Simulation summary

Within r2SCAN, a neutral Te-on-Sn antisite in PbSnSeTe (space group P2/m) (32-atom cell) is found to have an average nearest-neighbor outward relaxation at the defect site of 0.127 Å and a largest displacement of a host atom of 0.377 Å.

A neutral vacant yttrium site in Y2Sc2GaN5 (yttrium scandium gallium nitride) (space group R-3m) (cell size N_atoms = 30) was studied in r2SCAN, where its average nearest-neighbor outward relaxation at the defect site equals 0.161 Å and its largest displacement of a host atom equals 0.170 Å.

Within r2SCAN, a neutral Rb vacancy in Rb2ScAgF6 (space group R-3) (40-atom cell) is found to have an average nearest-neighbor outward relaxation at the defect site of 0.127 Å and a largest displacement of a host atom of 0.361 Å.

Within r2SCAN, a neutral Li vacancy in Li3TaO4 (space group I-43m) (32-atom cell) is found to have an average nearest-neighbor outward relaxation at the defect site of 0.073 Å and a largest displacement of a host atom of 0.132 Å.

Within r2SCAN, a neutral Ge vacancy (site 4 of 4) in Ge3Si4 (space group I-4m2) (28-atom cell) is found to have an average nearest-neighbor outward relaxation at the defect site of -0.201 Å and a largest displacement of a host atom of 1.169 Å.

A neutral As vacancy in PtPd8As2 (space group P-1) (33-atom cell) was studied in r2SCAN, where its average nearest-neighbor outward relaxation at the defect site equals -0.038 Å and its largest displacement of a host atom equals 0.172 Å.

Within r2SCAN, a neutral antimony-on-nickel antisite (site 1 of 2) in Ni6InSb (nickel indium antimonide) (space group P-6m2) (cell size N_atoms = 24) is found to have an average nearest-neighbor outward relaxation at the defect site of 0.077 Å and a largest displacement of a host atom of 0.264 Å.

A neutral Cu-on-As antisite (next to 3 Ca and 6 Cu) in CaCuAs (space group P31m) (27-atom cell) was studied in r2SCAN, where its average nearest-neighbor outward relaxation at the defect site equals -0.088 Å and its largest displacement of a host atom equals 0.129 Å.

A neutral In-on-Sc antisite (site 2 of 3) in Y2Sc3InN6 (space group Pm) (24-atom cell) was studied in r2SCAN, where its average nearest-neighbor outward relaxation at the defect site equals 0.059 Å and its largest displacement of a host atom equals 0.081 Å.

A neutral vacant gold site (site 4 of 5) in intermetallic Au12AgZn3 (space group P4/mmm) (cell size N_atoms = 32) was studied in r2SCAN, where its average nearest-neighbor outward relaxation at the defect site equals -0.080 Å and its largest displacement of a host atom equals 0.313 Å.

A neutral vacant tellurium site in CdZn2STe2 (space group C222) (cell size N_atoms = 24) was studied in r2SCAN, where its average nearest-neighbor outward relaxation at the defect site equals -0.152 Å and its largest displacement of a host atom equals 0.829 Å.

Within PBEsol, a neutral Y-on-Fe antisite (site 1 of 2) in YFe6Ga6 (space group Immm) (26-atom cell) is found to have an average nearest-neighbor outward relaxation at the defect site of 0.149 Å and a largest displacement of a host atom of 0.350 Å.

Within r2SCAN, a neutral vacant oxygen site (3-fold site) in LuAlO3 (lutetium aluminum oxide) (space group Imma) (cell size N_atoms = 40) is found to have an average nearest-neighbor outward relaxation at the defect site of -0.016 Å and a largest displacement of a host atom of 0.056 Å.

Within r2SCAN, a neutral vacant bismuth site (site 1 of 2) in intermetallic CsRbCa2Bi2 (space group P4mm) (cell size N_atoms = 24) is found to have an average nearest-neighbor outward relaxation at the defect site of -0.065 Å and a largest displacement of a host atom of 0.203 Å.

A neutral vacant copper site (site 3 of 5) in intermetallic PtCu5 (space group Cm) (cell size N_atoms = 36) was studied in r2SCAN, where its average nearest-neighbor outward relaxation at the defect site equals -0.021 Å and its largest displacement of a host atom equals 0.066 Å.

Within r2SCAN, a neutral vacant nitrogen site (next to 6 Ta) in Ta2MoN3 (tantalum molybdenum nitride) (space group P-6m2) (cell size N_atoms = 24) is found to have an average nearest-neighbor outward relaxation at the defect site of 0.001 Å and a largest displacement of a host atom of 0.025 Å.